Computed values

HSE06 on r2SCAN geometries run on amorphous Ga-Zn oxide (Ga:Zn = 1:5), O atom (bonded to 3 Zn; to 4 Zn without the defect; 2.36 Å from the defect) at an O vacancy (charge +2; the missing O was bonded to 4 Zn; nearest metals Zn at 2.1 Å, Zn at 2.6 Å, Zn at 2.7 Å, Zn at 2.8 Å and Zn at 3.4 Å) (remark: such values missed their lab check; a learned potential made the glass) finished: electric quadrupole coupling constant C_Q of the O-17 nucleus = 3.02 MHz
DD-PBE0 on HSE06 geometries run on cassiterite (SnO2), In-for-Sn substitution (In_Sn), charge 0, spin 1/2, about Cs symmetry, nucleus: In with 6 O at 2.09 to 2.29 Å, part of the defect, 2.29 Å from the atom with the most spin (remark: the isotropic part lacks core polarization) finished: ¹¹⁵In isotropic hyperfine constant = -42.1 MHz, anisotropic ¹¹⁵In hyperfine interaction constant b (A∥ = a + 2b) = -1.57 MHz
harmonic transition-state theory on rev-vdW-DF2 run on reaction Ru(CH3)Cp(CO)2* → RuCp(CO)2* + CH3* on Ru(0001) precovered with 10.1 O per nm², 1.59 nm² of surface per periodic cell (remark: this method missed its lab check on clean surfaces' barriers; may be too fast, as any rise to the separated fragments isn't counted) finished: log10 of the rate constant of the forward reaction in s⁻¹ at 200 °C = 1.9, log10 of the rate constant of the forward reaction in s⁻¹ at 300 °C = 4.1, log10 of the rate constant of the forward reaction in s⁻¹ at 400 °C = 5.7
ωB97X-D3(BJ) run on the gas-phase ligand exchange Pt(CH3)2(CO)2 + SiH3N(CH3)2 → Pt(N(CH3)2)(CH3)(CO)2 + SiH3CH3 finished: length of the first reactant's platinum–carbon bond undergoing reaction = 2.09 angstrom, Mayer bond order of the first reactant's reacting platinum–carbon bond = 0.88, Hirshfeld partial charge on the Pt atom of the first reactant = 0.27 e, Si–N interatomic distance for the bond undergoing reaction in the second reactant = 1.72 angstrom, Si–N Mayer bond order in the second reactant (reacting bond) = 1.11, q_Hirshfeld(Si) in reactant 2 = 0.34 e
r2SCAN+rVV10 run on hydroxyl-covered monoclinic ZrO2(001) with 7.5 bridged OH groups per nm², band of the bend of OH bonded to two Zr (the 2nd highest in wavenumber of 4 such; one mode per cell) at the reacting site before the step O-H* + SiMe3(NMe2) → O-SiMe3* + HNMe2, cell covering 1.1 square nanometres (remark: not checked against measurements) finished: I_IR per cell (E ⊥ surface) = 14 km/mol
ωB97X-D3(BJ) run on the gas-phase protolysis MoH2Cp2 + CH3CH(CH3)OH → MoH(CH3CH(CH3)O)Cp2 + H2 finished: ΔS_r(T = 298 K, P = 1 bar) = -63.1 J/(mol K), ZPE correction to ΔH_rxn = -18.6 kJ mol⁻¹
ωB97M-V//r2SCAN+rVV10 run on β-ZrF4(100) with one added ZrF4 unit, ligand transfer F* + BCl3 → Cl* + BFCl2, which hands Cl to the added Zr atom (originally bonded to 6 F), 1.54 nm² cell (remark: r2SCAN+rVV10 missed its lab check on barriers; a more strongly bound state lies off this path) finished: highest overall barrier between any state and a later state, with the desorption step counted = 0.32 eV
ωB97M-V//r2SCAN+rVV10 run on GeH4 adsorbed on a free monolayer of WS2, coverage 0.72 per nm², intact (remark: not checked against measurements) finished: energy of adsorption, negative when adsorption is favorable = -0.23 eV
rev-vdW-DF2 run on P(CH3)3 adsorbate on Al/Cu-terminated θ-phase CuAl2(101) (remark: this method missed its lab check on binding energies) finished: ΔG_ads (harmonic approximation, 200 °C, 10 Pa) = 0.03 eV, ΔG_ads (harmonic approximation, 300 °C, 10 Pa) = 0.28 eV, ΔG_ads (harmonic approximation, 400 °C, 10 Pa) = 0.52 eV
HSE06-D3(BJ)//r2SCAN+rVV10 with a CCSD(T) cluster correction run on α-cristobalite SiO2(101) with 4.9 NH2 per nm², etch step (*O)3SiF + HCl(g) → (*O)2SiClF + *OH (HCl breaking the Si-O back bond), computational cell spanning 1.63 nm² in the surface plane (remark: not checked against measurements; the surface is metastable, as it has a lower form) finished: product energy minus the sum of the isolated reactant energies = 0.80 eV
ωB97M-V/SMD//B3LYP-D4 with no outer waters and a literature proton hydration energy run on the aqueous equilibrium [Mn(C3H3O4)(H2O)4]⁺ ⇌ [Mn(C3H2O4)(H2O)4] + H⁺, ligand, in any protonation state: malonate (remark: this method missed its lab check; the method's mean absolute error on like measurements is 4.1 log units) finished: acid dissociation exponent at 25 °C = 0.5, ΔG°_rxn(25 °C) = 2.7 kJ mol⁻¹
r2SCAN with semicore states run on a-InGaZnO (In:Ga:Zn = 1:3:6), Zn atom (bonded to 4 O at 1.89 to 2.10 Å) (the higher in coupling of 2 such), melt-quench model no. 8, without defects (remark: such values missed their lab check; a learned potential made the glass) finished: zinc-67 quadrupolar coupling C_Q = 32.7 MHz
LAK on r2SCAN geometries run on amorphous Ga-Zn oxide (Ga:Zn = 5:1), O atom (bonded to 3 Ga; 2.66 Å from the defect) at an O vacancy with one H 2.1 Å away (charge -1; as H on metal; the missing O was bonded to 3 Ga; the metals nearest to the vacant site are Ga at 1.5 Å, Ga at 1.7 Å, Ga at 2.5 Å, Ga at 3.5 Å and Zn at 3.5 Å) (remark: such values missed their lab check; a learned potential made the glass; metals trap two of the electrons) finished: electric quadrupole coupling constant C_Q of the O-17 nucleus = 4.60 MHz
DFT-r2SCAN run on orthorhombic Hf1 Si2 in Cmcm, Cl on Si's site near Si on Hf's site finished: relaxation volume in a 216-site supercell = 9.9 Å^3, distance from the point-defect atom to the closest hafnium atom = 2.57 angstrom, net atomic charge of the Cl defect atom from Bader analysis = -0.82 e
r2SCAN with semicore states run on a-InGaZnO (In:Ga:Zn = 1:4:1), O atom (bonded to 3 Ga and 1 Zn at 1.87 to 2.12 Å), melt-quench model no. 5, without defects (remark: such values missed their lab check; a learned potential made the glass) finished: electric quadrupole coupling constant C_Q of the O-17 nucleus = -3.03 MHz
r2SCAN-D4//ωB97X-D3(BJ) run on gas-phase dissociative ionization e⁻ + CoCp(C2Me2)(CO) → CoCp(CO) + MeC≡CMe⁺ + 2 e⁻, C2Me2: 2-butyne (remark: not checked against measurements; the double hybrid and the other functionals disagree) finished: thermodynamic threshold (T = 0 K) = 10.29 eV